Simulation summary

- Nb3Te [Pm-3n], Li substituting for Nb, 1 in 24: r2SCAN+rVV10 density of states within about 0.4 eV of the Fermi energy 0.521 states/eV per atom
- Heusler HfPd2Sn, (110) facet, 4.6 Å thin film: r2SCAN+SOC E_vac − EF 4.18 eV
- BaTaNO2 [Imma]: SCAN hole eff. mass (directional harmonic avg.) 0.329 m_0
- Cd2BiAsO6 [Cmc21], neutral H_i, 40-atom cell, chemical potentials of the pure elements: DFT-PBEsol defect formation enthalpy ΔHf 0.76 eV
- Cs2GeBr6 [Fm-3m], (110) facet, 3.8 Å thin film: HSE03 IP 6.88 eV
- GaAl4As4Sb [Cm]: DFT-PBEsol volume 24.1 Å³ per atom
- Ti2AlC [R3m], (11-20) facet, 4.5 Å thin film: HISS calculated E_gap 0.00 eV [measured: bulk Ti2AlC (MAX phase): band gap 0 eV (metallic, no gap)]
- Ir4Ni [I4/m]: DFT-HSE06 (remark: doubtful: it includes the strain energy of another functional's geometry) E_f 0.07 eV/atom